Calculated properties

ordered Mg0.4Zn0.6S0.2Te0.8 [R3m] was studied in r²SCAN-L, where its calculated minimum direct band gap equals 1.627 eV. Ti4N3O [Cmmm] (on the lattice of Zr4N3O) was studied in DFT-r2SCAN, where its density of electronic states g(E) within roughly 0.2 eV on either side of the Fermi level equals 0.477 states/eV per atom.